DFT (r2SCAN) run on NbB deposited on Si(111) finished: interfacial energy per unit area (γ_int) = 1.14 J/m2
DFT (r2SCAN) run on FeB4 deposited on 6H-SiC(0001) finished: interfacial energy per unit area (γ_int) = 1.85 J/m2